Relaxed structures from a DFT study of these cases:
- the etch step (*N)SiF3 + ClF3(g) → *N(ClF2) + SiF4(g) (ClF3 breaking the last Si-N back bond; once the site has reacted with 2 HF) on amorphous Si3N4 with 4.3 F and 4.3 NH per nm²
- the etch step ClF3(g) → ClF2 (on a further N) + F (on the site's own Si), with none of the surface's bonds parted (the first reaction of ClF3 near the Si-N back bond of (*N)SiF3; once the site has reacted with 2 HF) on amorphous Si3N4 with 4.3 F and 4.3 NH per nm²

They can include metastable forms, forms that only their symmetry keeps from distorting, and reference structures, such as a clean host or a free molecule. Many lattices were held, and may come from another functional. Learned potentials proposed many of the starting structures, and made any amorphous part.

A slab (1 Cl, 10 F, 20 H, 41 N and 31 Si atoms), relaxed in r2SCAN+rVV10 with the first 39 atoms held:
103
Lattice="10.7284 0 0 0.5929 10.8538 0 0 0 27.5" pbc="T T F"
H 2.188 4.547 6
H 5.754 2.33 6.18
H 10.494 4.261 6.169
H 3.997 7.335 6.398
H 6.981 8.052 6.417
H 3.483 2.948 6.589
H 6.258 10.457 6.727
H 5.228 4.859 6.786
Si 1.007 4.577 6.898
H 1.956 8.568 7.009
H 10.335 1.802 7.178
N 3.734 6.919 7.282
Si 5.192 1.868 7.478
N 3.711 2.662 7.536
N 8.811 6.255 7.483
H 2.967 10.382 7.474
N 5.474 0.144 7.553
H 8.732 0.884 7.605
H 11.187 8.916 7.608
N 0.959 6.191 7.706
Si 7.428 7.49 7.714
N 8.138 0.096 7.828
Si 4.791 5.75 7.882
Si 2.231 7.385 7.867
N 10.335 8.554 8.019
N 1.193 3.546 8.275
Si 10.277 6.88 8.401
N 3.258 10.443 8.433
Si 10.619 2.415 8.501
N 6.178 6.616 8.522
Si 6.697 0.455 8.707
N 6.376 2.136 8.839
Si 2.889 3.427 8.774
Si 9.291 9.658 8.783
Si 8.696 4.95 8.914
N 7.897 8.588 8.904
N 9.094 3.269 8.985
N 3.942 4.813 9.137
N 2.371 7.853 9.543
N 0.532 1.146 9.594
Si 3.49 9.26 9.639
Si 2.25 0.788 9.655
Si 7.466 3.049 9.805
N 9.791 5.973 9.787
N 7.272 4.746 9.861
N 3.047 2.276 10.026
N 4.994 8.631 9.998
Si 6.659 8.915 10.049
Si 6.444 6.198 10.2
N 9.674 10.433 10.318
N 7.122 10.536 10.345
Si 3.944 5.079 10.826
Si 10.5 0.287 10.929
N 3.417 10.55 10.864
N 7.12 7.554 11.046
Si 1.97 7.06 11.092
N 5.039 6.272 11.229
N 2.304 5.339 11.273
N 7.689 2.529 11.424
Si 10.028 5.799 11.448
Si 8.445 10.337 11.53
Si 3.672 2.453 11.631
N 4.713 3.774 11.579
Si 4.71 7.913 11.593
N 11.108 7.112 11.716
N 10.481 4.142 11.787
N 0.99 9.798 11.786
N 3.058 7.961 12.12
N 4.747 1.254 12.221
N 10.151 1.401 12.18
Si 9.305 2.863 12.2
Si 4.488 10.629 12.249
Si 1.403 4.249 12.321
N 8.971 8.88 12.438
Si 6.443 1.767 12.491
H 5.062 4.071 12.487
N 8.735 6.041 12.548
Si 7.936 7.521 12.512
Si 10.664 8.599 12.495
N 5.442 9.202 12.494
N 2.289 2.803 12.606
N 7.362 0.408 12.881
Si 2.205 9.284 12.907
H 10.47 1.098 13.094
H 8.72 5.452 13.372
H 5.611 9.081 13.488
N 3.296 10.453 13.544
H 2.468 2.729 13.605
F 6.271 2.77 13.72
F 8.928 3.186 13.72
F 1.338 4.934 13.774
H 7.883 10.757 13.752
F 7.048 7.535 13.852
N 0.935 8.691 13.933
H 1.052 7.899 14.554
Si 2.443 0.339 15.017
F 0.975 0.912 15.145
F 3.406 1.576 15.203
F 6.108 10.295 15.217
F 8.192 9.426 15.753
F 3.25 10.242 16.256
Cl 6.758 9.25 16.473
F 7.508 8.255 17.62

A slab (1 Cl, 10 F, 20 H, 41 N and 31 Si atoms), relaxed in r2SCAN+rVV10 with the first 39 atoms held:
103
Lattice="10.7284 0 0 0.5929 10.8538 0 0 0 27.5" pbc="T T F"
H 2.188 4.547 6
H 5.754 2.33 6.18
H 10.494 4.261 6.169
H 3.997 7.335 6.398
H 6.981 8.052 6.417
H 3.483 2.948 6.589
H 6.258 10.457 6.727
H 5.228 4.859 6.786
Si 1.007 4.577 6.898
H 1.956 8.568 7.009
H 10.335 1.802 7.178
N 3.734 6.919 7.282
Si 5.192 1.868 7.478
N 3.711 2.662 7.536
N 8.811 6.255 7.483
H 2.967 10.382 7.474
N 5.474 0.144 7.553
H 8.732 0.884 7.605
H 11.187 8.916 7.608
N 0.959 6.191 7.706
Si 7.428 7.49 7.714
N 8.138 0.096 7.828
Si 4.791 5.75 7.882
Si 2.231 7.385 7.867
N 10.335 8.554 8.019
N 1.193 3.546 8.275
Si 10.277 6.88 8.401
N 3.258 10.443 8.433
Si 10.619 2.415 8.501
N 6.178 6.616 8.522
Si 6.697 0.455 8.707
N 6.376 2.136 8.839
Si 2.889 3.427 8.774
Si 9.291 9.658 8.783
Si 8.696 4.95 8.914
N 7.897 8.588 8.904
N 9.094 3.269 8.985
N 3.942 4.813 9.137
N 2.371 7.853 9.543
N 0.534 1.149 9.595
Si 3.489 9.261 9.643
Si 2.252 0.788 9.656
Si 7.464 3.05 9.805
N 9.791 5.973 9.787
N 7.272 4.747 9.864
N 3.052 2.276 10.023
N 4.993 8.635 10.007
Si 6.657 8.915 10.047
Si 6.441 6.199 10.201
N 9.677 10.439 10.311
N 7.122 10.535 10.343
Si 3.944 5.077 10.826
Si 10.503 0.287 10.928
N 3.417 10.551 10.867
N 7.11 7.557 11.048
Si 1.972 7.059 11.093
N 5.036 6.272 11.232
N 2.305 5.337 11.272
N 7.68 2.53 11.429
Si 10.027 5.798 11.447
Si 8.452 10.329 11.52
Si 3.672 2.453 11.627
N 4.717 3.772 11.581
Si 4.715 7.914 11.602
N 11.111 7.106 11.717
N 10.478 4.141 11.787
N 0.988 9.793 11.779
N 3.059 7.961 12.121
N 4.744 1.253 12.22
N 10.152 1.402 12.178
Si 9.306 2.862 12.202
Si 1.402 4.248 12.318
Si 4.479 10.63 12.264
N 8.972 8.874 12.422
Si 6.442 1.743 12.473
H 5.055 4.076 12.491
N 8.731 6.038 12.542
Si 7.933 7.52 12.513
Si 10.663 8.595 12.491
N 5.433 9.205 12.518
N 2.288 2.803 12.597
N 7.376 0.399 12.877
Si 2.2 9.282 12.904
H 10.429 1.078 13.099
H 8.732 5.464 13.376
H 5.589 9.068 13.514
N 3.275 10.465 13.547
H 2.461 2.726 13.597
F 8.92 3.18 13.722
H 7.821 10.697 13.708
F 6.273 2.713 13.753
F 1.337 4.929 13.771
F 7.051 7.537 13.849
N 0.93 8.691 13.928
H 1.045 7.909 14.561
Si 2.336 0.372 14.992
F 0.843 0.893 15.042
F 6.076 10.852 15.112
F 3.221 1.673 15.187
Cl 6.102 1.369 16.073
F 3.138 10.332 16.265
F 6.681 2.607 17.073
F 5.92 0.432 17.367

A slab (1 Cl, 10 F, 20 H, 41 N and 31 Si atoms), relaxed in r2SCAN+rVV10 with the first 39 atoms held:
103
Lattice="10.7284 0 0 0.5929 10.8538 0 0 0 27.5" pbc="T T F"
H 2.188 4.547 6
H 5.754 2.33 6.18
H 10.494 4.261 6.169
H 3.997 7.335 6.398
H 6.981 8.052 6.417
H 3.483 2.948 6.589
H 6.258 10.457 6.727
H 5.228 4.859 6.786
Si 1.007 4.577 6.898
H 1.956 8.568 7.009
H 10.335 1.802 7.178
N 3.734 6.919 7.282
Si 5.192 1.868 7.478
N 3.711 2.662 7.536
N 8.811 6.255 7.483
H 2.967 10.382 7.474
N 5.474 0.144 7.553
H 8.732 0.884 7.605
H 11.187 8.916 7.608
N 0.959 6.191 7.706
Si 7.428 7.49 7.714
N 8.138 0.096 7.828
Si 4.791 5.75 7.882
Si 2.231 7.385 7.867
N 10.335 8.554 8.019
N 1.193 3.546 8.275
Si 10.277 6.88 8.401
N 3.258 10.443 8.433
Si 10.619 2.415 8.501
N 6.178 6.616 8.522
Si 6.697 0.455 8.707
N 6.376 2.136 8.839
Si 2.889 3.427 8.774
Si 9.291 9.658 8.783
Si 8.696 4.95 8.914
N 7.897 8.588 8.904
N 9.094 3.269 8.985
N 3.942 4.813 9.137
N 2.371 7.853 9.543
N 0.531 1.149 9.603
Si 3.491 9.259 9.641
Si 2.251 0.784 9.657
Si 7.47 3.051 9.795
N 9.792 5.97 9.786
N 7.268 4.744 9.853
N 3.05 2.274 10.021
N 4.991 8.62 9.993
Si 6.652 8.9 10.048
Si 6.442 6.195 10.2
N 9.655 10.451 10.317
N 7.103 10.525 10.362
Si 3.946 5.077 10.827
Si 10.484 0.287 10.928
N 3.429 10.55 10.861
N 7.126 7.543 11.038
Si 1.972 7.066 11.095
N 5.04 6.268 11.232
N 2.309 5.342 11.274
N 7.694 2.555 11.422
Si 10.034 5.807 11.447
Si 8.425 10.309 11.523
Si 3.668 2.445 11.625
N 4.71 3.769 11.591
Si 4.707 7.91 11.596
N 11.111 7.116 11.714
N 10.493 4.148 11.788
N 0.99 9.799 11.767
N 3.058 7.967 12.118
N 4.759 1.247 12.203
N 10.085 1.386 12.2
Si 9.307 2.894 12.191
Si 1.415 4.254 12.322
Si 4.492 10.618 12.262
N 8.967 8.875 12.417
Si 6.419 1.805 12.46
H 5.025 4.078 12.509
N 8.74 6.036 12.544
Si 7.929 7.512 12.515
Si 10.665 8.606 12.496
N 5.448 9.192 12.492
N 2.279 2.79 12.595
N 7.345 0.417 12.914
Si 2.203 9.295 12.906
H 10.697 1.256 13.005
H 8.201 0.695 13.401
H 8.749 5.473 13.385
H 5.582 9.078 13.497
N 3.286 10.47 13.529
H 2.459 2.718 13.595
F 6.283 2.778 13.713
F 8.915 3.202 13.711
F 1.352 4.927 13.776
F 7.037 7.509 13.837
N 0.933 8.707 13.919
H 1.03 7.967 14.603
Si 2.406 0.392 14.988
F 0.952 1.026 14.98
F 5.766 10.274 15.033
Cl 7.576 10.38 15.105
F 3.375 1.627 15.165
F 9.311 10.491 15.212
F 3.079 10.327 16.251
F 7.518 9.814 16.668

A slab (1 Cl, 10 F, 20 H, 41 N and 31 Si atoms), relaxed in r2SCAN+rVV10 with the first 39 atoms held:
103
Lattice="10.7284 0 0 0.5929 10.8538 0 0 0 27.5" pbc="T T F"
H 2.188 4.547 6
H 5.754 2.33 6.18
H 10.494 4.261 6.169
H 3.997 7.335 6.398
H 6.981 8.052 6.417
H 3.483 2.948 6.589
H 6.258 10.457 6.727
H 5.228 4.859 6.786
Si 1.007 4.577 6.898
H 1.956 8.568 7.009
H 10.335 1.802 7.178
N 3.734 6.919 7.282
Si 5.192 1.868 7.478
N 3.711 2.662 7.536
N 8.811 6.255 7.483
H 2.967 10.382 7.474
N 5.474 0.144 7.553
H 8.732 0.884 7.605
H 11.187 8.916 7.608
N 0.959 6.191 7.706
Si 7.428 7.49 7.714
N 8.138 0.096 7.828
Si 4.791 5.75 7.882
Si 2.231 7.385 7.867
N 10.335 8.554 8.019
N 1.193 3.546 8.275
Si 10.277 6.88 8.401
N 3.258 10.443 8.433
Si 10.619 2.415 8.501
N 6.178 6.616 8.522
Si 6.697 0.455 8.707
N 6.376 2.136 8.839
Si 2.889 3.427 8.774
Si 9.291 9.658 8.783
Si 8.696 4.95 8.914
N 7.897 8.588 8.904
N 9.094 3.269 8.985
N 3.942 4.813 9.137
N 2.371 7.853 9.543
N 0.533 1.147 9.594
Si 3.49 9.26 9.642
Si 2.251 0.788 9.656
Si 7.466 3.049 9.805
N 9.791 5.973 9.786
N 7.273 4.746 9.863
N 3.05 2.276 10.026
N 4.993 8.634 10.005
Si 6.658 8.915 10.047
Si 6.443 6.198 10.201
N 9.673 10.437 10.314
N 7.12 10.536 10.345
Si 3.945 5.077 10.826
Si 10.501 0.286 10.925
N 3.418 10.55 10.868
N 7.111 7.557 11.048
Si 1.972 7.057 11.091
N 5.038 6.271 11.23
N 2.305 5.336 11.272
N 7.688 2.528 11.425
Si 10.028 5.797 11.447
Si 8.447 10.334 11.525
Si 3.676 2.452 11.629
N 4.719 3.771 11.576
Si 4.716 7.912 11.599
N 11.111 7.106 11.717
N 10.482 4.14 11.786
N 0.987 9.792 11.777
N 3.06 7.959 12.119
N 4.745 1.253 12.229
N 10.158 1.401 12.176
Si 9.308 2.86 12.199
Si 1.404 4.247 12.318
Si 4.484 10.63 12.261
N 8.97 8.875 12.426
Si 6.446 1.758 12.486
H 5.07 4.071 12.482
N 8.734 6.039 12.543
Si 7.933 7.519 12.513
Si 10.661 8.596 12.489
N 5.434 9.204 12.514
N 2.293 2.803 12.604
N 7.374 0.405 12.881
Si 2.2 9.277 12.896
H 10.428 1.074 13.098
H 8.717 5.452 13.367
H 5.603 9.066 13.508
N 3.275 10.459 13.544
H 2.473 2.738 13.603
F 6.273 2.755 13.727
F 8.931 3.177 13.72
H 7.84 10.721 13.728
F 1.34 4.93 13.773
F 7.046 7.529 13.846
N 0.932 8.691 13.927
H 1.052 7.897 14.546
Si 2.333 0.34 14.996
F 0.869 0.928 15.059
F 3.282 1.598 15.238
F 6.098 10.65 15.157
F 3.103 10.277 16.26
Cl 5.672 1.097 16.357
F 7.153 0.537 16.639
F 5.923 2.291 17.533

A slab (1 Cl, 6 F, 20 H, 41 N and 30 Si atoms), relaxed in r2SCAN+rVV10 with the first 39 atoms held:
98
Lattice="10.7284 0 0 0.5929 10.8538 0 0 0 27.5" pbc="T T F"
H 2.188 4.547 6
H 5.754 2.33 6.18
H 10.494 4.261 6.169
H 3.997 7.335 6.398
H 6.981 8.052 6.417
H 3.483 2.948 6.589
H 6.258 10.457 6.727
H 5.228 4.859 6.786
Si 1.007 4.577 6.898
H 1.956 8.568 7.009
H 10.335 1.802 7.178
N 3.734 6.919 7.282
Si 5.192 1.868 7.478
N 3.711 2.662 7.536
N 8.811 6.255 7.483
H 2.967 10.382 7.474
N 5.474 0.144 7.553
H 8.732 0.884 7.605
H 11.187 8.916 7.608
N 0.959 6.191 7.706
Si 7.428 7.49 7.714
N 8.138 0.096 7.828
Si 4.791 5.75 7.882
Si 2.231 7.385 7.867
N 10.335 8.554 8.019
N 1.193 3.546 8.275
Si 10.277 6.88 8.401
N 3.258 10.443 8.433
Si 10.619 2.415 8.501
N 6.178 6.616 8.522
Si 6.697 0.455 8.707
N 6.376 2.136 8.839
Si 2.889 3.427 8.774
Si 9.291 9.658 8.783
Si 8.696 4.95 8.914
N 7.897 8.588 8.904
N 9.094 3.269 8.985
N 3.942 4.813 9.137
N 2.371 7.853 9.543
Si 2.251 0.794 9.65
N 0.533 1.147 9.593
Si 3.487 9.254 9.634
Si 7.467 3.05 9.804
N 9.789 5.974 9.787
N 7.27 4.746 9.859
N 3.075 2.265 10.011
N 4.993 8.64 10.01
Si 6.66 8.91 10.045
Si 6.44 6.197 10.202
N 9.659 10.448 10.316
N 7.109 10.534 10.35
Si 3.935 5.082 10.826
Si 10.488 0.294 10.924
N 3.414 10.546 10.865
N 7.108 7.557 11.049
Si 1.964 7.054 11.092
N 5.031 6.275 11.225
N 2.297 5.336 11.272
N 7.694 2.538 11.425
Si 10.019 5.799 11.451
Si 8.434 10.337 11.534
Si 3.651 2.462 11.64
N 4.69 3.783 11.596
Si 4.713 7.912 11.603
N 11.102 7.113 11.711
N 10.471 4.149 11.795
N 0.98 9.79 11.754
N 3.054 7.96 12.119
N 4.764 1.274 12.208
N 10.149 1.399 12.187
Si 9.31 2.868 12.207
Si 4.555 10.642 12.176
Si 1.398 4.257 12.338
N 8.962 8.882 12.429
Si 6.455 1.789 12.493
H 5.006 4.083 12.516
N 8.727 6.048 12.548
Si 7.921 7.525 12.522
Si 10.65 8.6 12.482
N 5.43 9.2 12.524
N 2.265 2.811 12.58
N 7.341 0.405 12.88
Si 2.178 9.275 12.876
H 10.535 1.126 13.087
H 8.713 5.461 13.373
N 3.267 10.533 13.431
H 2.043 2.323 13.451
H 5.511 9.086 13.536
F 6.273 2.777 13.729
F 8.923 3.181 13.725
F 1.304 4.977 13.767
F 7.031 7.533 13.848
H 7.981 10.811 13.784
N 0.926 8.709 13.917
H 1.039 7.939 14.564
F 1.48 1.35 14.883
Cl 2.809 0.056 14.992
F 4.73 9.7 15.346

A slab (1 Cl, 6 F, 20 H, 41 N and 30 Si atoms), relaxed in r2SCAN+rVV10 with the first 39 atoms held:
98
Lattice="10.7284 0 0 0.5929 10.8538 0 0 0 27.5" pbc="T T F"
H 2.188 4.547 6
H 5.754 2.33 6.18
H 10.494 4.26 6.169
H 3.997 7.335 6.398
H 6.981 8.052 6.418
H 3.483 2.948 6.589
H 6.258 10.457 6.727
H 5.228 4.858 6.786
Si 1.007 4.578 6.898
H 1.956 8.568 7.009
H 10.335 1.802 7.178
N 3.734 6.919 7.282
Si 5.192 1.868 7.478
N 3.711 2.662 7.536
N 8.811 6.255 7.483
H 2.967 10.382 7.474
N 5.474 0.144 7.553
H 8.732 0.884 7.606
H 11.187 8.916 7.608
N 0.959 6.191 7.706
Si 7.428 7.49 7.714
N 8.138 0.096 7.828
Si 4.791 5.75 7.882
Si 2.231 7.385 7.867
N 10.335 8.554 8.019
N 1.193 3.546 8.276
Si 10.277 6.88 8.401
N 3.258 10.443 8.433
Si 10.619 2.415 8.501
N 6.178 6.616 8.522
Si 6.696 0.455 8.708
N 6.376 2.136 8.84
Si 2.89 3.427 8.774
Si 9.291 9.658 8.783
Si 8.696 4.95 8.914
N 7.897 8.588 8.904
N 9.094 3.269 8.985
N 3.942 4.813 9.137
N 2.371 7.853 9.543
Si 2.251 0.794 9.649
N 0.533 1.146 9.593
Si 3.488 9.254 9.634
Si 7.467 3.05 9.804
N 9.789 5.973 9.787
N 7.269 4.746 9.858
N 3.073 2.265 10.011
N 4.993 8.64 10.01
Si 6.66 8.91 10.046
Si 6.441 6.197 10.202
N 9.659 10.447 10.315
N 7.109 10.534 10.351
Si 3.936 5.081 10.826
Si 10.486 0.293 10.922
N 3.415 10.546 10.865
N 7.11 7.556 11.049
Si 1.965 7.053 11.091
N 5.032 6.274 11.225
N 2.298 5.335 11.271
N 7.694 2.539 11.425
Si 10.019 5.799 11.451
Si 8.435 10.333 11.535
Si 3.652 2.461 11.639
N 4.691 3.782 11.596
Si 4.712 7.911 11.603
N 11.104 7.112 11.711
N 10.472 4.147 11.794
N 0.982 9.789 11.752
N 3.055 7.959 12.118
N 4.764 1.274 12.207
N 10.141 1.395 12.187
Si 9.308 2.868 12.206
Si 4.557 10.641 12.176
Si 1.397 4.255 12.336
N 8.965 8.88 12.429
Si 6.454 1.786 12.493
H 5.008 4.083 12.515
N 8.728 6.047 12.547
Si 7.923 7.524 12.522
Si 10.652 8.599 12.481
N 5.431 9.199 12.522
N 2.263 2.807 12.578
N 7.331 0.396 12.878
Si 2.179 9.275 12.874
H 10.584 1.154 13.07
H 8.718 5.462 13.374
N 3.267 10.534 13.431
H 2.069 2.342 13.467
H 5.521 9.085 13.533
F 6.276 2.77 13.733
F 8.922 3.183 13.724
F 1.306 4.971 13.768
F 7.035 7.533 13.848
H 8.035 10.844 13.795
N 0.929 8.71 13.916
H 1.043 7.939 14.563
F 1.508 1.357 14.899
Cl 2.818 0.044 14.996
F 4.718 9.665 15.342

A slab (1 Cl, 10 F, 20 H, 41 N and 31 Si atoms), relaxed in r2SCAN+rVV10 with the first 39 atoms held:
103
Lattice="10.7284 0 0 0.5929 10.8538 0 0 0 27.5" pbc="T T F"
H 2.188 4.547 6
H 5.754 2.33 6.18
H 10.494 4.261 6.169
H 3.997 7.335 6.398
H 6.981 8.052 6.417
H 3.483 2.948 6.589
H 6.258 10.457 6.727
H 5.228 4.859 6.786
Si 1.007 4.577 6.898
H 1.956 8.568 7.009
H 10.335 1.802 7.178
N 3.734 6.919 7.282
Si 5.192 1.868 7.478
N 3.711 2.662 7.536
N 8.811 6.255 7.483
H 2.967 10.382 7.474
N 5.474 0.144 7.553
H 8.732 0.884 7.605
H 11.187 8.916 7.608
N 0.959 6.191 7.706
Si 7.428 7.49 7.714
N 8.138 0.096 7.828
Si 4.791 5.75 7.882
Si 2.231 7.385 7.867
N 10.335 8.554 8.019
N 1.193 3.546 8.275
Si 10.277 6.88 8.401
N 3.258 10.443 8.433
Si 10.619 2.415 8.501
N 6.178 6.616 8.522
Si 6.697 0.455 8.707
N 6.376 2.136 8.839
Si 2.889 3.427 8.774
Si 9.291 9.658 8.783
Si 8.696 4.95 8.914
N 7.897 8.588 8.904
N 9.094 3.269 8.985
N 3.942 4.813 9.137
N 2.371 7.853 9.543
N 0.533 1.146 9.592
Si 3.495 9.257 9.632
Si 2.251 0.788 9.655
Si 7.462 3.049 9.807
N 9.79 5.977 9.789
N 7.271 4.746 9.859
N 3.061 2.268 10.018
N 4.995 8.629 10.002
Si 6.663 8.91 10.056
Si 6.444 6.196 10.2
N 9.673 10.429 10.319
N 7.12 10.536 10.348
Si 3.944 5.071 10.828
Si 10.481 0.314 10.927
N 3.408 10.537 10.867
N 7.125 7.544 11.045
Si 1.986 7.05 11.088
N 5.034 6.271 11.228
N 2.306 5.332 11.277
N 7.674 2.538 11.426
Si 10.024 5.793 11.449
Si 8.436 10.336 11.536
Si 3.656 2.448 11.639
N 4.696 3.771 11.596
Si 4.714 7.908 11.6
N 0.394 7.109 11.702
N 10.477 4.146 11.788
N 0.979 9.825 11.806
N 3.05 7.97 12.127
N 4.747 1.254 12.213
N 10.12 1.41 12.177
Si 9.29 2.874 12.204
Si 4.515 10.621 12.226
Si 1.398 4.244 12.331
Si 10.651 8.593 12.411
N 8.975 8.873 12.412
Si 6.439 1.767 12.497
H 5.029 4.068 12.511
Si 7.932 7.517 12.523
N 5.467 9.196 12.481
N 2.258 2.787 12.583
N 8.746 6.046 12.556
N 7.316 0.377 12.882
Si 2.234 9.341 12.876
H 10.52 1.146 13.083
H 8.751 5.474 13.393
H 2.22 2.468 13.548
H 5.674 9.08 13.47
N 3.333 10.462 13.53
F 6.266 2.755 13.733
F 8.907 3.208 13.715
H 7.504 0.044 13.818
F 1.323 4.958 13.766
F 7.032 7.536 13.84
N 0.929 8.655 13.917
H 1.055 7.836 14.508
F 0.383 0.574 14.7
Si 3.037 0.081 15.116
Cl 10.537 10.019 15.146
F 2.802 1.617 15.368
F 5.181 10.725 15.369
F 9.493 8.663 15.486
F 8.93 0.226 16.071
F 2.872 10.07 16.182

A slab (1 Cl, 10 F, 20 H, 41 N and 31 Si atoms), relaxed in r2SCAN+rVV10 with the first 39 atoms held:
103
Lattice="10.7284 0 0 0.5929 10.8538 0 0 0 27.5" pbc="T T F"
H 2.188 4.547 6
H 5.754 2.33 6.18
H 10.494 4.261 6.169
H 3.997 7.335 6.398
H 6.981 8.052 6.417
H 3.483 2.948 6.589
H 6.258 10.457 6.727
H 5.228 4.859 6.786
Si 1.007 4.577 6.898
H 1.956 8.568 7.009
H 10.335 1.802 7.178
N 3.734 6.919 7.282
Si 5.192 1.868 7.478
N 3.711 2.662 7.536
N 8.811 6.255 7.483
H 2.967 10.382 7.474
N 5.474 0.144 7.553
H 8.732 0.884 7.605
H 11.187 8.916 7.608
N 0.959 6.191 7.706
Si 7.428 7.49 7.714
N 8.138 0.096 7.828
Si 4.791 5.75 7.882
Si 2.231 7.385 7.867
N 10.335 8.554 8.019
N 1.193 3.546 8.275
Si 10.277 6.88 8.401
N 3.258 10.443 8.433
Si 10.619 2.415 8.501
N 6.178 6.616 8.522
Si 6.697 0.455 8.707
N 6.376 2.136 8.839
Si 2.889 3.427 8.774
Si 9.291 9.658 8.783
Si 8.696 4.95 8.914
N 7.897 8.588 8.904
N 9.094 3.269 8.985
N 3.942 4.813 9.137
N 2.371 7.853 9.543
N 0.531 1.143 9.591
Si 3.498 9.259 9.635
Si 2.252 0.784 9.661
Si 7.465 3.046 9.809
N 9.791 5.976 9.789
N 7.273 4.745 9.864
N 3.052 2.271 10.02
N 4.996 8.628 10.008
Si 6.662 8.909 10.055
Si 6.442 6.197 10.202
N 9.664 10.439 10.324
N 7.116 10.534 10.344
Si 3.946 5.074 10.828
Si 10.476 0.316 10.924
N 3.408 10.532 10.87
N 7.129 7.545 11.043
Si 1.986 7.049 11.081
N 5.034 6.275 11.231
N 2.305 5.335 11.268
N 7.689 2.52 11.425
Si 10.025 5.789 11.449
Si 8.425 10.347 11.537
Si 3.66 2.45 11.636
N 4.702 3.773 11.589
Si 4.711 7.914 11.607
N 0.392 7.11 11.7
N 10.481 4.144 11.79
N 0.96 9.821 11.802
N 3.043 7.966 12.122
N 4.751 1.256 12.2
N 10.132 1.407 12.193
Si 9.293 2.872 12.211
Si 1.405 4.246 12.328
Si 4.505 10.627 12.266
Si 10.637 8.593 12.396
N 8.966 8.88 12.425
Si 6.43 1.771 12.504
H 5.035 4.066 12.505
Si 7.926 7.516 12.524
N 5.461 9.192 12.505
N 2.269 2.796 12.592
N 8.751 6.05 12.559
Si 2.243 9.356 12.842
N 7.331 0.395 12.89
H 10.673 1.22 13.036
H 8.735 5.462 13.384
H 5.599 9.071 13.508
N 3.295 10.48 13.505
H 2.338 2.581 13.588
F 6.268 2.782 13.72
F 8.91 3.224 13.718
F 1.331 4.972 13.758
H 7.931 10.798 13.795
F 7.045 7.528 13.852
N 0.937 8.615 13.914
H 1.127 7.734 14.394
F 0.942 0.461 14.986
Si 2.78 0.245 15.117
F 4.417 0.121 15.203
F 2.789 1.839 15.315
Cl 10.808 9.773 15.36
F 9.713 8.524 15.508
F 3.072 10.121 16.336
F 9.941 10.632 16.59

A slab (1 Cl, 10 F, 20 H, 41 N and 31 Si atoms), relaxed in r2SCAN+rVV10 with the first 39 atoms held:
103
Lattice="10.7284 0 0 0.5929 10.8538 0 0 0 27.5" pbc="T T F"
H 2.188 4.547 6
H 5.754 2.33 6.18
H 10.494 4.261 6.169
H 3.997 7.335 6.398
H 6.981 8.052 6.417
H 3.483 2.948 6.589
H 6.258 10.457 6.727
H 5.228 4.859 6.786
Si 1.007 4.577 6.898
H 1.956 8.568 7.009
H 10.335 1.802 7.178
N 3.734 6.919 7.282
Si 5.192 1.868 7.478
N 3.711 2.662 7.536
N 8.811 6.255 7.483
H 2.967 10.382 7.474
N 5.474 0.144 7.553
H 8.732 0.884 7.605
H 11.187 8.916 7.608
N 0.959 6.191 7.706
Si 7.428 7.49 7.714
N 8.138 0.096 7.828
Si 4.791 5.75 7.882
Si 2.231 7.385 7.867
N 10.335 8.554 8.019
N 1.193 3.546 8.275
Si 10.277 6.88 8.401
N 3.258 10.443 8.433
Si 10.619 2.415 8.501
N 6.178 6.616 8.522
Si 6.697 0.455 8.707
N 6.376 2.136 8.839
Si 2.889 3.427 8.774
Si 9.291 9.658 8.783
Si 8.696 4.95 8.914
N 7.897 8.588 8.904
N 9.094 3.269 8.985
N 3.942 4.813 9.137
N 2.371 7.853 9.543
N 0.531 1.141 9.59
Si 3.493 9.259 9.636
Si 2.248 0.787 9.655
Si 7.466 3.048 9.805
N 9.793 5.972 9.787
N 7.272 4.745 9.861
N 3.044 2.276 10.027
N 4.994 8.627 9.992
Si 6.659 8.916 10.049
Si 6.445 6.197 10.2
N 9.665 10.431 10.319
N 7.118 10.538 10.349
Si 3.947 5.078 10.826
Si 10.491 0.281 10.921
N 3.421 10.547 10.861
N 7.117 7.555 11.045
Si 1.972 7.057 11.09
N 5.041 6.271 11.232
N 2.308 5.338 11.274
N 7.689 2.527 11.424
Si 10.032 5.793 11.447
Si 8.439 10.321 11.536
Si 3.673 2.453 11.63
N 4.715 3.772 11.579
Si 4.719 7.914 11.591
N 11.113 7.105 11.719
N 10.487 4.138 11.79
N 0.994 9.788 11.764
N 3.062 7.961 12.115
N 4.746 1.255 12.219
N 10.131 1.387 12.181
Si 9.303 2.859 12.198
Si 4.49 10.629 12.248
Si 1.407 4.252 12.324
N 8.975 8.869 12.436
Si 6.442 1.759 12.49
H 5.069 4.069 12.485
N 8.737 6.033 12.541
Si 7.937 7.513 12.511
Si 10.667 8.596 12.488
N 5.445 9.208 12.489
N 2.289 2.8 12.608
N 7.326 0.376 12.879
Si 2.205 9.288 12.892
H 10.641 1.194 13.037
H 8.716 5.441 13.362
H 5.63 9.081 13.481
N 3.287 10.46 13.532
H 2.458 2.73 13.609
F 6.281 2.753 13.727
F 8.927 3.191 13.716
H 7.487 0.002 13.802
F 1.349 4.938 13.776
F 7.038 7.506 13.839
N 0.938 8.702 13.922
H 1.054 7.927 14.564
F 4.081 7.554 14.757
Si 2.414 0.326 15.01
F 1.058 1.145 15.027
F 3.548 1.372 15.332
F 5.502 9.227 15.546
Cl 4.841 7.741 16.192
F 2.902 10.164 16.208
F 4.117 6.288 16.697
